formula  space group  method  result
ClI₅In₆  C2/m, no. 12  r2SCAN+rVV10  electric field gradient Vzz at Cl -2.55 ×10²¹ V/m²; η of the EFG at Cl 0.71; magnitude of the Cl quadrupole coupling constant 5.04 MHz; highest pure quadrupole resonance frequency of chlorine 2.72 MHz
CaPt₂Y  P4/mmm, no. 123  r2SCAN  electronic DOS at the Fermi energy 0.40 per eV per atom